Simulation summary

PBE0 predicts that wurtzite cadmium(II) selenide (P6_3mc) (under an applied pressure of 1 GPa) has a calculated direct band gap of 2.104 eV. When CdSe (P63mc) at ambient pressure is measured, the band gap is 1.75 eV (298 K). WC gives tetragonal Bi2LuO4Br (P4/mmm) a calculated direct band gap of 1.557 eV. HSE06@PBE predicts that trigonal ZnBeSeTe (P3m1) (biaxially strained by -1.5% in the (0001) plane) has a calculated direct band gap of 2.269 eV. DFT-HSE06 gives zinc-blende CdTe (F-43m) (-1.5% biaxial strain in the (110) plane, other dimensions held) a calculated direct band gap of 1.395 eV. Experiment gives unstrained CdTe (β, F-43m) a band gap of 1.44 eV (300 K).